DFT results

compound, symmetry, functional, calculated energy band gap [eV]
AgTcCl5, P-1, r2SCAN+rVV10, 1.00